With HISS, we obtain for an orthorhombic RhAsS(010) slab (Pca2_1) (thickness t = 17.3 Å) a calculated energy band gap of 1.1 eV. When bulk RhAsS (phase not stated) is measured, the band gap is 1.2 eV.
With HISS, we obtain for an orthorhombic ordered Sn0.25Ge0.75(001) slab (Cmcm) (H-capped slab of thickness 4.2 Å) a calculated energy band gap of 2.6 eV.
Calculations on the (100) surface of LaCoSb2 (P4/nmm) (6.5 Å film) with hybrid DFT (HSE06) yield a calculated energy band gap of 0.0 eV.
With hybrid DFT (HSE06), we obtain for a (110) slab of orthorhombic Zr3ZnO (zirconium zinc oxide) (Cmcm) (thickness t = 9.7 Å) a calculated energy band gap of 0.0 eV.
With HISS, we obtain for hexagonal intermetallic RuRh3 (P6_3/mmc) a calculated energy band gap of 0.0 eV.
With DFT (PBEsol), we obtain for a tetragonal intermetallic Hf2RuPdBi2(010) slab (I-42d) (thickness t = 6.8 Å) a calculated energy band gap of 0.0 eV.
Calculations on a (100) slab of tetragonal TlCuF3 (thallium copper fluoride) (I4/mcm) (thickness t = 5.9 Å) with PBEsol+DMFT yield a calculated energy band gap of 3.9 eV.
Calculations on a tetragonal intermetallic Ti2Ni2CuAl5(100) slab (P4/mbm) (thickness t = 13.0 Å) with DFT (PBEsol) yield a calculated energy band gap of 0.0 eV.
With DFT (PBEsol), we obtain for AgPt3Cu2Al10 (Amm2) a calculated energy band gap of 0.0 eV.
Calculations on the (010) surface of Ag3AuS2 (Ibam) (6.3 Å film) with HSE12+SOC yield a calculated energy band gap of 3.0 eV.
Calculations on a trigonal intermetallic Ba3Sr2In4(10-11) slab (P-3m1) (thickness t = 13.8 Å) with hybrid DFT (HSE06) yield a calculated energy band gap of 0.0 eV.
Calculations on the (110) surface of Pd4In3Al (P4/mmm) (8.9 Å film) with hybrid DFT (HSE06) yield a calculated energy band gap of 0.0 eV.
Calculations on a (110)-oriented slab of GaO (gallium oxide) (≈9-Å-thick layer) with HSE03 (remark: doubtful: a missing or small moment may come from starting with too little spin, or none) yield a calculated energy band gap of 0.0 eV.
Calculations on a monoclinic MgSbSe2Br(110) slab (C2/m) (thickness t = 11.3 Å) with HISS+SOC yield a calculated energy band gap of 2.4 eV.
Calculations on a (010) slab of orthorhombic Y2IrSi (yttrium iridium silicide) (Amm2) (thickness t = 10.3 Å) with hybrid DFT (HSE06) yield a calculated energy band gap of 0.0 eV.
Calculations on a (010)-oriented slab of Y6C2NTe3 (film thickness ca. 11 Å, Miller–Bravais indices {11-20} in the hexagonal parent, Se substitution at the outermost Te positions) with mBEEF yield a calculated energy band gap of 0.0 eV.
With DFT (r2SCAN), we obtain for an orthorhombic intermetallic Mn6Co5Pt(001) slab (Immm) (thickness t = 18.2 Å) a calculated energy band gap of 0.0 eV.
Calculations on monoclinic CdMgZn4Te6 (cadmium magnesium zinc telluride) (Cm) with HSE06@PBE yield a calculated energy band gap of 1.9 eV.
With hybrid DFT (HSE06), we obtain for tetragonal Sr2RhAgN (strontium rhodium silver nitride) (P4/mmm) a calculated energy band gap of 0.0 eV.
With hybrid DFT (HSE06), we obtain for a trigonal intermetallic Mg2Pd3Sn(11-20) slab (P-3m1) (thickness t = 11.3 Å) a calculated energy band gap of 0.0 eV.
With hybrid DFT (HSE06), we obtain for a (100) slab of tetragonal LaRuCoB2 (lanthanum ruthenium cobalt boride) (I-4m2) (thickness t = 11.3 Å) a calculated energy band gap of 0.0 eV.
Calculations on a half-Heusler MgPdSb(110) slab (thickness t = 19.9 Å) with DFT (PBEsol) yield a calculated energy band gap of 0.0 eV.
Calculations on Sc5SnBi4 (I4/m) with BEEF-vdW yield a calculated energy band gap of 0.0 eV.
With DFT (r2SCAN), we obtain for a rhombohedral intermetallic Sc4PtCu2Al(11-20) slab (R-3m) (thickness t = 4.6 Å) a calculated energy band gap of 0.0 eV.